DFT results

RPBE//rev-vdW-DF2 gives adsorbed SiH2I2 on the silicon-terminated (10-12) surface of TaSi2 already bearing 7.9 CH3 per square nanometer (slab cell with a surface area of 1.53 nm²) (remark: the same calculation in rev-vdW-DF2 missed its lab check on clean surfaces; the surface itself rearranges; an adsorbed state may be short-lived; it may split as it lands; the layer has a lower arrangement that the search missed; it binds differently on the clean surface) an adsorption energy relative to that on the clean surface (positive = destabilized) of 0.23 eV.

optB88-vdW//rev-vdW-DF2 gives atomic H adsorbed on Ir(211) precovered with 1.6 (MeCp) per nm² (1.82 nm² cell) (remark: the same calculation in rev-vdW-DF2 missed its lab check on clean surfaces; the clean surface's cell may differ in width) an adsorption energy relative to that on the clean surface (positive = destabilized) of 0.01 eV.

r2SCAN+rVV10//rev-vdW-DF2 predicts that CH2CH2I adsorbed on Mo(110) precovered with 8.9 Cl per nm² (1.12 nm² cell) (remark: the same calculation in rev-vdW-DF2 missed its lab check on clean surfaces; the layer rearranges into a higher form than its reference, and a lower one may exist; an adsorbed state may be short-lived) has an adsorption energy relative to that on the clean surface (positive = destabilized) of 1.46 eV.

RPBE//rev-vdW-DF2 predicts that HCOOH on the Ru(0001) surface at a hexafluoroacetylacetonate precoverage of 1.3 nm⁻² (1.59 nm² cell, hfac: hexafluoroacetylacetonate) (remark: the same calculation in rev-vdW-DF2 missed its lab check on clean surfaces; an adsorbed state may be short-lived; the clean surface's cell may differ in width) has an adsorption energy relative to that on the clean surface (positive = destabilized) of -0.10 eV.

r2SCAN+rVV10//rev-vdW-DF2 gives NH3 adsorbed on Rh(111) precovered with 1.3 hfac per nm² (1.57 nm² cell, hfac: hexafluoroacetylacetonate) (remark: the same calculation in rev-vdW-DF2 missed its lab check on clean surfaces; the slab's lower magnetic state isn't used; the clean surface's cell may differ in width) an adsorption energy relative to that on the clean surface (positive = destabilized) of -0.54 eV.

RPBE//rev-vdW-DF2 gives Al(CH3)3 on Al3Ta(110) with Al termination and an Br precoverage of 7.2 per nm² (slab cell with a surface area of 1.4 nm²) (remark: the same calculation in rev-vdW-DF2 missed its lab check on clean surfaces; the surface itself rearranges; the layer rearranges into a lower form than its reference; an adsorbed state may be short-lived; the layer has a lower arrangement that the search missed; may include a further rebuilding of the surface; it binds differently on the clean surface) an adsorption energy relative to that on the clean surface (positive = destabilized) of 0.62 eV.

r2SCAN+rVV10//rev-vdW-DF2 gives Si2H6 adsorbed on the Si-precovered (13.7 nm⁻²), Co/Si-terminated (100) surface of CoSi (slab cell with a surface area of 1.17 nm²) (remark: the same calculation in rev-vdW-DF2 missed its lab check on clean surfaces; an adsorbed state may be short-lived; it may split as it lands; the slab's lower magnetic state isn't used; it binds differently on the clean surface) an adsorption energy relative to that on the clean surface (positive = destabilized) of 2.27 eV.

optB88-vdW//rev-vdW-DF2 predicts that SiH2I2 adsorbed on Si-terminated tetragonal MoSi2(112) precovered with 2.4 (CH3)3CN per nm² (1.65 nm² cell) (remark: the same calculation in rev-vdW-DF2 missed its lab check on clean surfaces; the clean surface's cell may differ in width) has an adsorption energy relative to that on the clean surface (positive = destabilized) of 0.13 eV.

optB88-vdW//rev-vdW-DF2 predicts that SiHI2 adsorbed on the Ni/Si-terminated (111) surface of NiSi at an acetylacetonate precoverage of 1.9 nm⁻² (1.54 nm² cell, acac: acetylacetonate) (remark: the same calculation in rev-vdW-DF2 missed its lab check on clean surfaces; an adsorbed state may be short-lived; the clean surface's cell may differ in width) has an adsorption energy relative to that on the clean surface (positive = destabilized) of 0.17 eV.

r2SCAN+rVV10//rev-vdW-DF2 predicts that SiH2I2* on iPr-amd-precovered Si-terminated CoSi2(111) (1.3 iPr-amd per nm²) (1.49 nm² cell, iPr-amd: N,N'-diisopropylacetamidinate) (remark: the same calculation in rev-vdW-DF2 missed its lab check on clean surfaces; the clean surface's cell may differ in width) has an adsorption energy relative to that on the clean surface (positive = destabilized) of 0.00 eV.

rev-vdW-DF2 predicts that AlCl3 adsorbed on Al-terminated θ-CuAl2(001) precovered with 2.2 acac per nm² (1.83 nm² cell, acac: acetylacetonate) (remark: this method missed its lab check on clean surfaces; the surface itself rearranges; the layer rearranges into a lower form than its reference; the clean surface's cell may differ in width) has an adsorption energy relative to that on the clean surface (positive = destabilized) of 0.01 eV.